DFT results

At the DFT-PBE level, SnCSi22 (P1) (remark: doubtful: it includes the strain energy of another functional's geometry) shows a mixing enthalpy with respect to C2 SnSi$_{11}$ and C2 CSi$_{11}$ of 10.53 meV atom⁻¹.